When the (0 0 1) surface of monoclinic GeSnO4 in P2_1/c, No. 14 (film thickness 10.3 Å) is calculated with GGA-PBE, the theoretical band gap is 1.11 eV.
We ran GGA-PBE on the (1 1 0) surface of orthorhombic TiFeB2 in Pmn2_1, No. 31 (film thickness 8.0 Å) (remark: not the ground state) and found that its mean distance to the nearest neighbour is 1.957 Å, its distance between the film's outermost nuclei is 7.026 Å and its shortest distance between two atoms is 1.747 Å.